At the PBEsol + transition-state theory with r²SCAN vibrations level, Al5Mo (space group R-3c) (0.2 at.% excess Al) (remark: the same calculation in r2SCAN missed its lab check on diffusion in compounds; a lower path may exist) shows an Ea of Mo net-transport diffusivity (not tracer) at 300 °C, ⊥ c of 4.12 eV, a common logarithm of the basal-plane net-transport diffusivity (not the tracer value) of molybdenum in cm²/s at 100 °C of -58.5, a common logarithm of the basal-plane net-transport diffusivity (not the tracer value) of molybdenum in cm²/s at 300 °C of -39.0 and a common logarithm of the basal-plane net-transport diffusivity (not the tracer value) of molybdenum in cm²/s at 400 °C of -33.7.
At the r²SCAN + transition-state theory with r²SCAN vibrations level, tetragonal pentamolybdenum trisilicide (space group I4/mcm) (0.2 at% Si above stoichiometry) (remark: this method missed its lab check on diffusion in compounds; a lower path may exist) shows an Ea of Mo net-transport diffusivity (not tracer) at 300 °C, ⊥ c of 5.03 eV, a common logarithm of the basal-plane net-transport diffusivity (not the tracer value) of molybdenum in cm²/s at 100 °C of -69.2, a common logarithm of the basal-plane net-transport diffusivity (not the tracer value) of molybdenum in cm²/s at 300 °C of -45.6, a common logarithm of the basal-plane net-transport diffusivity (not the tracer value) of molybdenum in cm²/s at 400 °C of -39.0, a pre-exponential factor of the net-transport (non-tracer) diffusion coefficient of Mo in the basal plane of 0.04 cm²/s and a basal-plane activation volume ΔV* of the net-transport diffusion coefficient of Mo (not the tracer coefficient) of 1.27 atomic volumes.